DFT results

Formula & Space group & Theory & Remark & Result & measured \\
\hline
K2B2OS4 & Pbcn & HSE06 hybrid DFT & - & volume 27 Å³ per atom & - \\
cubic Sr₃NdO₄ & Pm3̄m, No. 221 & r2SCAN meta-GGA & 4f moments left out & net moment 0.0 μB per atom & - \\
β-molybdenum disilicide & - & r2SCAN meta-GGA & - & density 6.33 g/cm³; energy above competing phases 30 meV/atom; cohesive energy 5.43 eV/atom & density 6.32 g/cm³ (β, CrSi2 type) \\
orthorhombic OsTe₂ (osmium ditelluride) & Pnnm, No. 58 & r2SCAN meta-GGA & - & shear modulus 85 GPa; Young's modulus 210 GPa & - \\